[MACE-MPA-0 (machine-learned potential)] Ti2As2O [Cmcm, No. 63]: B_0 = 37 GPa
[optB88-vdW] CdTeMoO6 [P-421m], sheet, 1 layer: electron band mass = 1.09 m₀
[GGA-PBEsol] Ca2AuAgSb4 [P-4m2, No. 115], neutral antisite Ca on the Sb sublattice (site 1 of 3), cell size N_atoms = 32: average outward displacement of the defect's nearest neighbors = -0.259 Å, largest displacement magnitude among host-lattice atoms = 0.330 Å
[GGA-PBE] NaPtInPb [F-43m], (110) surface, 4.9 Å film (remark: doubtful: it includes the strain energy of another functional's geometry): surface energy σ = 0.29 J/m²
[GGA-PBE] Sc2AlInN4 [Cm, No. 8]: electron band mass = 0.53 m₀
[GGA-PBE] Na3LiI4 [R-3m, No. 166], (10-10) facet, 3.9 Å slab: surface energy σ = 0.17 J/m²
[r²SCAN] AgCu2 [P-3m1, No. 164], (10-10) facet, 7.0 Å slab: workfunction = 4.46 eV
[RPBE] corundum vanadium(III) oxide (remark: doubtful): DOS within ~0.2 eV of E_F = 0.259 states/eV per atom, degree of spin polarisation around E_F = 34.90 %
[revTPSS] GeSiO4 [P2_1/c, No. 14], neutral Si vacancy, cell size N_atoms = 36 (remark: doubtful: the moment doesn't fit the electron count, so bands are partly filled on this k-mesh): net μ_spin per cell = 3.789 μ_B, largest single-site spin moment (m_max) = 0.428 μ_B
[PW91] Pt3Au [C2/c], (001) surface, 6.9 Å film: workfunction = 5.76 eV
[r2SCAN+rVV10] TaMo2ReS4Te4 [Pm] (remark: doubtful: it includes the strain energy of another functional's geometry): energy of mixing ΔE_mix (reference states: Mo3ReS4Te4 and Ta3ReS4Te4, both in space group Pm) = -13.87 meV per atom
[GGA-PBEsol] HZO [Pc, No. 7], neutral O vacancy (site 4 of 4), cell size N_atoms = 24: average outward displacement of the defect's nearest neighbors = -0.002 Å, largest displacement magnitude among host-lattice atoms = 0.073 Å